Q: What does PBEsol give for Mg migration along the Σ5 (310)[001] symmetric tilt grain boundary in fcc Rh (remark: the same calculation in r2SCAN missed its lab check)?
A: The solute segregation energy from the preferred site in bulk rhodium (negative for binding) is -0.58 eV.

Task: estimate the RPBE result for Cl diffusion along the coincidence interface of Rh(111) with O-terminated α-quartz SiO2(0001) (matched at 13:4 surface cells, rotated by 13.9°, SiO2 strained by -1.5% and -1.5%) (remark: the same calculation in r2SCAN missed its lab check; an idealized interface; may depend on the cell's width; metastable, as the host can rebuild around the defect).
Answer: solute segregation energy from the preferred site in bulk rhodium (negative for binding) -3.30 eV